Calculated properties

ErRhGe (Pnma); r²SCAN; atomic volume: 18 A^3/atom
Y$_{6}$PdSb$_{2}$ (P-62m); r²SCAN+rVV10; elastic stiffness constant C$_{11}$: 115 GPa; elastic stiffness constant C$_{12}$: 45.3 GPa; elastic stiffness constant C$_{13}$: 46.1 GPa; elastic stiffness constant C$_{33}$: 98.8 GPa; elastic stiffness constant C$_{44}$: 46.9 GPa